Simulation summary

Crystal	Case	Method	Lowest Wiberg bond order from Zr to the ligand's carboxyl O	Highest Wiberg bond order from Zr to the ligand's carboxyl O	Wiberg bond order from Zr to the ligand's amine N	Wiberg bond order from Zr to water
aqueous [Zr(C10H12N2O8)(H2O)2] complex	dodecahedral, singlet, ligand bound by 2 amine N and 4 carboxyl O; ligand, in any protonation state: ethylenediaminetetraacetate	ωB97M-V/SMD//B3LYP-D4 with no outer waters	0.52	0.55	0.34	0.32